Simulation summary

cubic PtSbAs (P213)
functional: SevenNet-l3i5 (machine-learned potential)
K0: 112 GPa

tetragonal Pd2CuIn (I4/mmm)
functional: GGA-PBEsol
K0: 164 GPa

tetragonal Fe2PtNi2 (P4mm)
functional: MACE-MPA-0 (machine-learned potential)
K0: 189 GPa

hexagonal BaPt2Cu3 (P6/mmm)
functional: PET-OMAD-S (machine-learned potential)
K0: 108 GPa

Pb2CN2Cl2 (C2/m)
functional: PET-OMAD-S (machine-learned potential)
K0: 40 GPa

B3N2As (R32)
functional: DFT-LDA
K0: 56 GPa

monoclinic Pd5Pt3Zn3 (Cm)
functional: PET-OMAD-S (machine-learned potential)
K0: 189 GPa

tetragonal Mg2Au2Ag (P4/mbm)
functional: SevenNet-0 (machine-learned potential)
K0: 72 GPa

tetragonal Hf3Zr2CN4 (I4/mmm)
functional: GGA-PBEsol
K0: 271 GPa

triclinic Hf3Ti5C2N4 (P1)
functional: PET-OMAD-S (machine-learned potential)
K0: 199 GPa

hexagonal In2SeS (P-6m2)
functional: SevenNet-l3i5+D3(BJ) (machine-learned potential)
K0: 34 GPa

monoclinic BaSr4O5 (C2/m)
functional: rigid-ion Morse (force field)
K0: 71 GPa

cubic MgScPtAu (F-43m)
functional: MACE-MPA-0 (machine-learned potential)
K0: 96 GPa

orthorhombic TiV2Si6 (C222)
functional: GGA-PBEsol
K0: 176 GPa

hexagonal Sc4As3Te (P63/mmc)
functional: GGA-PBEsol
K0: 87 GPa

orthorhombic HfSb3 (Cmcm)
functional: r²SCAN
K0: 81 GPa

Ga6N3P2As (C222)
functional: MACE-MPA-0 (machine-learned potential)
K0: 70 GPa

rhombohedral NiAu4Sn10 (R-3m)
functional: MACE-MPA-0 (machine-learned potential)
K0: 70 GPa

tetragonal CdBeZnHgTe4 (I-4)
functional: GGA-PBEsol
K0: 48 GPa

orthorhombic Ba4TeSeH4 (Cmmm)
functional: PET-MAD-S 1.6+D3(BJ) (machine-learned potential)
K0: 34 GPa

tetragonal TaAu5 (P4/mmm)
functional: GGA-PBEsol
K0: 184 GPa

tetragonal FeCoPt (I4mm)
functional: GGA-PBEsol
K0: 231 GPa

orthorhombic Ti2AlO5 (Cmcm)
functional: GGA-PBEsol
K0: 190 GPa

trigonal RhCo (P-3m1)
functional: GGA-PBEsol
K0: 258 GPa